DFT results

Formula	System	Functional	Remark	Result
4H-silicon carbide	fluorine incorporated on the carbon sublattice, 4H polytype, off-center F on the hexagonal C site, charge state -1, free-carrier scattering neglected, defect concentration 1×10²⁰ cm⁻³, directionally averaged	HSE06 (partly with r²SCAN force constants) + T-matrix and Boltzmann transport	the same calculation in r2SCAN missed its lab check on dopants that give free carriers; the defect's scattering is probably a little low; from a small supercell, whose images affect the defect strongly	lattice thermal conductivity at 300 K (with only the defect's force-constant change) 181 W/(m K)
corundum (aluminum oxide)	lanthanum incorporated on the aluminum sublattice, neutral charge state, relaxed off-site La, defect density 1e20 cm^-3	PBEsol (partly with r²SCAN force constants) + T-matrix and Boltzmann transport	the same calculation in r2SCAN missed its lab check; may not be converged in the phonon mesh	lattice thermal conductivity at 300 K (perpendicular to c) 24.5 W/(m K); lattice thermal conductivity at 300 K (along c) 24.9 W/(m K)